r²SCAN predicts that a (112)-oriented Ca4LaO5 surface (I4/m) has an E_vac − EF of 2.60 eV.
r²SCAN predicts that a (20-21)-oriented WOsB4 surface (P-6m2) has a surface energy σ of 3.04 J/m².
r²SCAN gives VNi5 (C2/m) a crystallographic density Dx of 8.87 g/cm3, an energy above the lowest-energy combination of other phases of 53 meV atom⁻¹, a cohesive energy of 4.75 eV/atom and a total density of states (TDOS) at EF of 1.23 per eV per atom.
r2SCAN+rVV10 predicts that LiIrBi (P4/nmm) has a crystallographic density Dx of 11.95 g/cm3, a cohesive energy of 4.15 eV/atom and a total density of states (TDOS) at EF of 0.50 per eV per atom.
r2SCAN+rVV10 gives TlPb2Cl2F5 (C2/m) a heat of formation of -1.91 eV/atom.
r²SCAN gives a (111)-oriented LiLu2Os surface (Fm-3m) an E_vac − EF of 2.79 eV.
r2SCAN+rVV10 predicts that Yb4AuGa3 (Im-3m) has a total magnetic moment per atom of 0.00 μB/atom.
r2SCAN+U, scaled to measurement gives Ba5Ta4O15 (P-3m1) (ion: Mn4+) a Mn⁴⁺ ²E emission energy (r2SCAN+U) of 1.79 eV.
r²SCAN gives Mn2Cu3Si (P63/mmc) a crystallographic density Dx of 7.09 g/cm3, an energy above the lowest-energy combination of other phases of -10 meV atom⁻¹, a cohesive energy of 3.99 eV/atom and a total density of states (TDOS) at EF of 0.36 per eV per atom.
Our DFT code (r2SCAN) predicts that lithium-doped ZnTe with a dopant concentration of 10^15.9 cm⁻³, grown at 500 °C and anion share 1 (remark: an upper limit) has a log₁₀ of the concentration of compensating charges in cm⁻³ of 12.
vdW-DF3-opt2 predicts that ThTe2I2 (C2/m) has a crystallographic density Dx of 6.31 g/cm3 and an energy above the lowest-energy combination of other phases of 4 meV atom⁻¹.
VASP (PBE) predicts that the Rh(100) surface at 620 K under an incident Rh flux of 0.1 ML/s has a terrace diffusion barrier Ed of 0.800 eV, an energy barrier for descending a step of 1.03 eV, a decimal logarithm of the island density per square centimetre of 12.00, an exposed seed fraction at a nominal coverage of 1 ML of 26.2 % and a fraction of atoms intermixed into the seed by exchange of 0.0 %.
r²SCAN gives UO2Cl2 (Pnma) a crystallographic density Dx of 5.25 g/cm3, an energy above the lowest-energy combination of other phases of -80 meV atom⁻¹ and a cohesive energy of 5.37 eV/atom. As measured, it has a density of 5.43 g/cm³.
GW (G0W0@r2SCAN) predicts that K2PtF6 (Pnma) (start: r²SCAN) has a calculated VBM–CBM gap of 7.29 eV.
r²SCAN predicts that a neutral missing O atom in CsCo3O6 (P-31m) has a change in net magnetic moment per vacancy of 0.00 Bohr magnetons.
the Bethe-Salpeter equation (on r2SCAN's bands, from HSE06's gap) gives K2CdGeO4 (I-4) (gap: HSE06) an optical gap (first bright exciton, based on the HSE06 fundamental gap) of 3.43 eV.
an optimally tuned hybrid gives Li2BeSiO4 (Pc) a calculated VBM–CBM gap of 10.09 eV.
r²SCAN predicts that a (103)-oriented BaNiGa3 surface (I4mm) (spin polarization neglected) has a surface energy σ of 0.77 J/m².
r²SCAN predicts that wurtzite CdSe (P63mc) has a crystallographic density Dx of 5.50 g/cm3, an energy above the lowest-energy combination of other phases of -416 meV atom⁻¹ and a cohesive energy of 2.56 eV/atom. Measurements on it find a density of 5.75 g/cm³ (300 K) and a cohesive energy of 108.8 kcal/mol (atomization energy per formula unit).
r²SCAN predicts that γ-Ga (Cmcm) has a crystallographic density Dx of 6.34 g/cm3, an energy above the lowest-energy combination of other phases of 83 meV atom⁻¹, a cohesive energy of 2.76 eV/atom and a total density of states (TDOS) at EF of 0.29 per eV per atom. When Ga (Cmce) is measured, the cohesive energy is 2.87 eV per atom (heat of atomization). When Ga (face-centred orthorhombic, Cmce) is measured, the density is 5.91 g/cm³ (293 K).
r2SCAN+rVV10 gives ZrTeSe (C2/m) a total magnetic moment per atom of 0.00 μB/atom.
VASP (r2SCAN) gives +0.43%-strained GaP with Mg doping of 1.2×10¹⁵ cm⁻³ (remark: the next with an even envelope) an energy splitting to the next level of 24.8 meV.
VASP (PBEsol with hybrid band edges) gives niobium-doped WS2 with a dopant concentration of 10^20.7 cm⁻³, grown at 900 °C and anion share 0.8 a log10 hole carrier concentration (cm-3) of 20.70 and a solute supersaturation Δμ of 0.242 eV.
r²SCAN predicts that Ca2LaSbO6 (P21/c) has a calculated VBM–CBM gap of 4.29 eV.